Computed values

Task: estimate the DFT-LDA result for Ti2S (#194).
Answer: DOS near EF (about ±0.2 eV) 0.673 states/eV per atom

Q: What does LDA (VWN) give for Sr6Pt2Au (#162)?
A: The DOS near EF (about ±0.2 eV) is 0.507 states/eV per atom.

Task: estimate the DFT (r2SCAN) result for Mo2GaC MAX phase (P63/mmc) (-2.4% uniaxial strain along [0001]).
Answer: DOS near EF (about ±0.2 eV) 0.529 states/eV per atom, strain energy 3.061 meV atom⁻¹ and σ (uniaxial, tension positive) -3.361 GPa

Task: estimate the r²SCAN+D3(BJ)-ATM+SOC result for Pt3In (#139) ([110] axis strained by +2.4%, remaining dimensions unchanged).
Answer: DOS near EF (about ±0.2 eV) 0.790 states/eV per atom and mean magnitude of the group velocity on the Fermi surface 3.161 10⁵ m/s

Q: What does rSCAN give for Zr5Te4 (#87) (+1.6% (001) biaxial strain, out-of-plane dimension fixed)?
A: The DOS near EF (about ±0.2 eV) is 0.633 states/eV per atom.

Task: estimate the DFT (r2SCAN) result for Co3CuNi4 (Cm) (-3% biaxial strain in the (001) plane).
Answer: DOS near EF (about ±0.2 eV) 0.868 states/eV per atom, spin polarization near EF -69.54 %, largest local magnetic moment (spin contribution) 1.974 Bohr magnetons, strain energy 28.79 meV atom⁻¹ and half-trace of the in-plane stress tensor (compression negative) -15.02 GPa

Task: estimate the DFT (r2SCAN) result for HfSi (#225).
Answer: DOS near EF (about ±0.2 eV) 0.243 states/eV per atom, mean magnitude of the group velocity on the Fermi surface 4.751 10⁵ m/s, VRH shear modulus G 51.98 GPa, Young's modulus (Voigt–Reuss–Hill average) 136.9 GPa, energy difference ΔE with respect to the Pnma phase 255.4 meV atom⁻¹ and Poisson's ratio νH in the Hill approximation 0.317

Task: estimate the LAK result for PtInPb (#129).
Answer: DOS near EF (about ±0.2 eV) 0.334 states/eV per atom